[r2SCAN+rVV10] PbSc₃O [#221]: magnetic moment per atom = 0.00 Bohr magnetons per atom
[r²SCAN] ZnSnB₂O₆ [#148]: ρ = 5.20 g/cm³, energy relative to competing phases = 12 meV/atom, atomization energy per atom = 5.61 eV/atom
[r²SCAN] epsilon1-Cu₃Ge(001), slab: large: E_ads(O) from r2SCAN = 0.87 eV
[r2SCAN+D4] Ga₂Se₃(112̄6) [#166] (remark: perhaps lowered by a distortion): surface energy = 0.20 J/m^2
[r2SCAN+rVV10] Ca2PrPd3 [Cmmm] (remark: 4f moments left out): magnetic moment per atom = 0.00 Bohr magnetons per atom
[r²SCAN] Zn₂Pt₂Ca₃P₄ [#164]: compression modulus = 90 GPa
[r²SCAN] ζ-Mn₂N, dilute limit of H doping: ΔH_sol(H on N site) = 0.04 eV, solution energy of H on the N site at saturation = 0.10 eV, misfit volume of substitutional hydrogen on the nitrogen sublattice = -2.5 Å³
[r2SCAN+rVV10] CaScSb [P4/nmm]: enthalpy of formation = -0.97 eV/atom
[r²SCAN] BaSe2S [P-421m]: magnetic moment per atom = 0.00 Bohr magnetons per atom
[r²SCAN] Sr4BiZrV6O22 [P1] (remark: the magnetic order is undecided): magnetic moment per atom = 0.03 Bohr magnetons per atom
[r²SCAN] Cr₂ThSi₂C [#123]: enthalpy of formation = -0.45 eV/atom
[r²SCAN] MgNb2Ru3 [P-3m1], (10-12) surface: surface energy = 2.49 J/m^2
[r2SCAN+U] V₁₀SrO₁₅ [#64]: ρ = 5.00 g/cm³, energy relative to competing phases = -17 meV/atom
[r2SCAN+rVV10] TaZn₂N₃ [#36]: DOS effective mass of electrons mde = 0.87 m_e, hole density-of-states effective mass = 2.87 m_e, smallest splitting between the lowest and next conduction bands near the conduction band minimum = 0.86 eV, lightest principal electron mass = 0.45 m_e, electron effective mass in the heaviest direction = 1.26 m_e, energy separation between the CBM and the opposite-spin conduction band edge = 0.00 eV
[r²SCAN] BiBa₃O₆ [#14] (remark: the magnetic order is undecided): maximum on-site magnetic moment = 0.22 Bohr magnetons, magnetization = 0.06 T, modulus of the electron spin polarization P(EF) = 100 %, lowest energy among non-FM spin configurations, referenced to FM = 3 meV per magnetic atom
[GGA-PBEsol] Rb2Hf3Te6 [C2/m]: ρ = 6.67 g/cm³, energy relative to competing phases = 6 meV/atom, DOS at the Fermi level = 0.39 per eV per atom